amorphous oxide of In and Zn in the atomic ratio 1:2, O atom (neighbours Zn at 1.97 Å (which has 4 O), In at 2.06 Å (4 O), Zn at 2.13 Å (4 O), In at 2.28 Å (6 O)), defect-free, quenched sample 5, 1 eV broadening, energy scale calibrated to ZnO's measured peak
functional: LAK with a full core hole on r2SCAN geometries
remark: such values missed their lab check; a learned potential made the glass
O K-edge absorption threshold (taken at a cross-section of 0.25 Mb): 531.02 eV
spectral centroid E_c of the oxygen K-edge absorption in the range 528 to 548 eV: 538.05 eV
oxygen K-edge absorption peak energy (1st of 3 peaks): 533.8 eV
absorption peak position E_peak at the O K edge (peak 2 of 3): 536.4 eV
O K-edge XAS peak energy E_peak (3rd of 3): 540.9 eV

Cl adsorbed on clean In₀.₅Ga₀.₅As(110), coverage 11.0 nm⁻², reaction 1/2 Cl2(g) → Cl(surface), 1.46 nm² cell
functional: rev-vdW-DF2//r2SCAN+rVV10
remark: r2SCAN+rVV10 missed its lab check on metals; a rebuilt layer, which a real surface needn't reach; the alloy is an ordered stand-in
average reaction energy from zero to this coverage: -1.56 eV
mean energy change of the reaction on going from 8.2 nm⁻² to this coverage: -1.27 eV